DFT (PBEsol) predicts that Au replacing Co (AuCo) in C15 Co2Ti (#227) (1 of 16 replaced) has a substitution energy E_sub of 1.0 eV.

r2SCAN+rVV10 predicts that Hg replacing In (HgIn) in orthorhombic InPd3 (#59) (1 of 8 replaced) has a substitution energy E_sub of 1.2 eV.